First-principles data

Within HSE06-D3//r²SCAN+rVV10, α-cristobalite SiO2(101) with 4.9 OCH3 per nm² and adsorbed CO (coverage 0.61 per nm², reacted: C2H3O (with CH3 from the surface, on O)) (remark: not checked against measurements; other products may be lower) is found to have an E_ads for reactive adsorption from the gas phase (negative if exothermic) of -1.55 eV.